Computed values

Formula; Space group; System; Method; Remark; Result
Ti2Ru5Al3; No. 10; -; PBEsol+DMFT; -; "largest paramagnetic-state d-shell local moment at long times 0.069 Bohr magnetons; highest instantaneous on-site magnetic moment of the d electrons 1.527 Bohr magnetons; quasi-particle mass in units of the bare band mass 1.133"
CaNiSb2; P4/nmm; (100) surface, 6.5 Å film; PBEsol+DMFT; -; "largest paramagnetic-state d-shell local moment at long times 0.098 Bohr magnetons; highest instantaneous on-site magnetic moment of the d electrons 0.978 Bohr magnetons; quasi-particle mass in units of the bare band mass 1.195"
ScAlNb2O8; No. 8; neutral missing oxygen atom (site 3 of 8), 36-atom supercell; PBEsol+DMFT; -; "largest paramagnetic-state d-shell local moment at long times 1.519 Bohr magnetons; highest instantaneous on-site magnetic moment of the d electrons 1.949 Bohr magnetons"
FeCoPt2; Cm; (010) surface, 5.4 Å film; PBEsol+DMFT; -; "largest paramagnetic-state d-shell local moment at long times 2.900 Bohr magnetons; highest instantaneous on-site magnetic moment of the d electrons 3.032 Bohr magnetons"
Tb3Y2Ru2O12; No. 12; -; PBEsol+DMFT; -; "largest paramagnetic-state d-shell local moment at long times 0.917 Bohr magnetons; highest instantaneous on-site magnetic moment of the d electrons 1.792 Bohr magnetons; quasi-particle mass in units of the bare band mass 2.292"
W2Mo4C5Si; No. 156; -; PBEsol+DMFT; -; "largest paramagnetic-state d-shell local moment at long times 0.067 Bohr magnetons; highest instantaneous on-site magnetic moment of the d electrons 1.722 Bohr magnetons"
3C-SiC; F-43m; Fe substituting for Si, 1 in 27; PBEsol+DMFT; -; "largest paramagnetic-state d-shell local moment at long times 0.103 Bohr magnetons; highest instantaneous on-site magnetic moment of the d electrons 1.489 Bohr magnetons"
Mn4SnO8; C2/m; -; PBEsol+DMFT; not the ground state; "largest paramagnetic-state d-shell local moment at long times 3.910 Bohr magnetons; highest instantaneous on-site magnetic moment of the d electrons 3.991 Bohr magnetons"
NbPt5Pd2; I4/mmm; Ta substituting for Nb, 1 in 5; PBEsol+DMFT; -; "largest paramagnetic-state d-shell local moment at long times 0.046 Bohr magnetons; highest instantaneous on-site magnetic moment of the d electrons 1.692 Bohr magnetons"
Sc3CrS6; R-3; Br substituting for S, 4.17% Br; PBEsol+DMFT; -; "largest paramagnetic-state d-shell local moment at long times 3.835 Bohr magnetons; highest instantaneous on-site magnetic moment of the d electrons 3.958 Bohr magnetons"
ZrTi3Zn8; No. 156; neutral missing titanium atom (next to 4 Ti and 12 Zn), 36-atom supercell; PBEsol+DMFT; -; "largest paramagnetic-state d-shell local moment at long times 1.064 Bohr magnetons; highest instantaneous on-site magnetic moment of the d electrons 1.955 Bohr magnetons"
Sc4CoZnGa2; R-3m; neutral Ga-on-Sc antisite (14-fold site), 32-atom cell; PBEsol+DMFT; -; "largest paramagnetic-state d-shell local moment at long times 0.931 Bohr magnetons; highest instantaneous on-site magnetic moment of the d electrons 1.640 Bohr magnetons"
Mn2Ga2Sn; No. 164; -; PBEsol+DMFT; -; "largest paramagnetic-state d-shell local moment at long times 2.223 Bohr magnetons; highest instantaneous on-site magnetic moment of the d electrons 2.766 Bohr magnetons"
Ca3CrN3; Cmcm; neutral Cr vacancy, 28-atom cell; PBEsol+DMFT; -; "largest paramagnetic-state d-shell local moment at long times 0.041 Bohr magnetons; highest instantaneous on-site magnetic moment of the d electrons 1.675 Bohr magnetons"
RuZnO4(001) surface; No. 13; t_film = 10.0 Å; PBEsol+DMFT; -; "largest paramagnetic-state d-shell local moment at long times 0.846 Bohr magnetons; highest instantaneous on-site magnetic moment of the d electrons 1.815 Bohr magnetons"
Fe2Si; P-3m1; -; PBEsol+DMFT; -; "largest paramagnetic-state d-shell local moment at long times 2.296 Bohr magnetons; highest instantaneous on-site magnetic moment of the d electrons 2.570 Bohr magnetons"